| Formula | Method | Remark | Result | experimental value |
|---|---|---|---|---|
| interface between ScAs and BP(001) | r2SCAN with HSE06 band edges | this method failed a lab check: a barrier's change between two contacts on one III–V crystal; this method failed a lab check: a barrier's change between two nitrides or other such compounds on Si or Ge | Schottky barrier Φn 1.03 eV; Schottky barrier Φp 0.913 eV | - |
| Fm-3m Al(100) on F-43m ScPtSb(100) | r2SCAN+rVV10 | - | shortest interfacial contact distance 2.51 Å; interface dipole (ID) 0.338 eV | - |
| Ta2C(0001) (P-3m1) on BaO(100) (Fm-3m) | r2SCAN+rVV10 with HSE06 band edges | this method failed a lab check: a barrier's change between two metals on one substrate | Schottky barrier Φn 0.0552 eV; Schottky barrier Φp 3.17 eV | - |
| GaN(110) (F-43m)/AlAs(110) (F-43m) stack | r2SCAN+rVV10 with HSE06 band edges | - | valence-band offset (GaN minus AlAs) -1.08 eV; conduction-band offset (GaN minus AlAs) -0.0576 eV | - |
| GaSb/ZnTe heterojunction (substrate: GaSb(110)) | HSE06 + SOC | this method failed a lab check: barrier for electrons | conduction-band offset (ZnTe minus GaSb) 0.578 eV | the interface of GaSb with ZnTe: conduction band offset 1.25 eV (in size, crystalline ZnTe on GaSb(110), photoemission) |
| BaTiO3(100) (Amm2) on a Cs2Se3(010) (Cmc2_1) substrate | r2SCAN+rVV10 | - | interfacial work of separation 0.692 J m⁻²; shortest interfacial contact distance 2.78 Å; interface dipole (ID) 2.08 eV | - |
| MoP(10-10) (P-6m2) on a HfZrO4(001) (P2_1) [ferroelectric hafnia (100)] substrate, coincidence cell 2 | r2SCAN+rVV10 | this method failed a lab check: work of separation | interfacial work of separation 0.818 J m⁻² | - |
| BaTiO3(100) (Amm2) on a Ca3WO6(001) (P2_1/c) substrate | r2SCAN+rVV10 | - | interfacial work of separation 2.96 J m⁻²; shortest interfacial contact distance 1.82 Å; interface dipole (ID) 1.89 eV | - |